Ga2CS [R3m, rhombohedral], (11-20)-oriented surface, 10.5 Å thick by PBEsol => average nearest-neighbor distance ⟨dNN⟩ 2.064 Å, geometric slab thickness excluding atomic radii 9.266 Å, shortest interatomic contact 1.913 Å
Sn2PtS2Se4 [Cm, monoclinic], two-dimensional (2D) nanosheet, 1-layer slab by PBE+D3(BJ) => average nearest-neighbor distance ⟨dNN⟩ 2.543 Å, thickness d from the bottommost to the topmost atom 3.245 Å, a-axis lattice constant 3.735 Å, unit cell dimension b 19.26 Å
InAgTe2 [P-42_1m, tetragonal], (100)-oriented surface, 7.3 Å thick by PBE => average nearest-neighbor distance ⟨dNN⟩ 2.759 Å, geometric slab thickness excluding atomic radii 6.953 Å, shortest interatomic contact 2.717 Å
Mg2Ag5 [C2/m, monoclinic], (001)-oriented surface, 6.6 Å thick by PBE => average nearest-neighbor distance ⟨dNN⟩ 2.843 Å, geometric slab thickness excluding atomic radii 5.329 Å, shortest interatomic contact 2.826 Å
MgZn, (100)-cut slab, ~8 Å thick ({11-20} of the parent hexagonal lattice), outermost Mg replaced by In by PBE => average nearest-neighbor distance ⟨dNN⟩ 2.773 Å, thickness d from the bottommost to the topmost atom 6.392 Å, nearest-neighbour distance from a substitution site to the rest of the slab 2.853 Å
MgSiO3 [C2/m, monoclinic], (100)-oriented surface, 18.8 Å thick by PBE => average nearest-neighbor distance ⟨dNN⟩ 1.716 Å, geometric slab thickness excluding atomic radii 18.43 Å, shortest interatomic contact 1.603 Å
TiWGe2Si2 [F222, orthorhombic], (110)-oriented surface, 8.2 Å thick by PBEsol => average nearest-neighbor distance ⟨dNN⟩ 2.525 Å, geometric slab thickness excluding atomic radii 7.852 Å, shortest interatomic contact 2.477 Å
TiNbB2 [Amm2], (010) surface, 8.2 Å film by PBE => average nearest-neighbor distance ⟨dNN⟩ 2.050 Å, geometric slab thickness excluding atomic radii 6.491 Å, shortest interatomic contact 1.748 Å
rock salt YSb, (001)-oriented surface, 15.3 Å thick by PBEsol => average nearest-neighbor distance ⟨dNN⟩ 3.021 Å, geometric slab thickness excluding atomic radii 12.47 Å, shortest interatomic contact 2.967 Å
Pb2Si3C5 [C2, monoclinic], (100)-oriented surface, 15.0 Å thick by PBE => average nearest-neighbor distance ⟨dNN⟩ 1.932 Å, geometric slab thickness excluding atomic radii 15.70 Å, shortest interatomic contact 1.565 Å
NbW [Cmmm, orthorhombic], (100)-oriented surface, 11.3 Å thick by PBE => average nearest-neighbor distance ⟨dNN⟩ 2.724 Å, geometric slab thickness excluding atomic radii 9.630 Å, shortest interatomic contact 2.644 Å
Hf2CN [P-3m1], (10-10) surface, 5.5 Å film by PBEsol => average nearest-neighbor distance ⟨dNN⟩ 2.186 Å, geometric slab thickness excluding atomic radii 4.103 Å, shortest interatomic contact 2.162 Å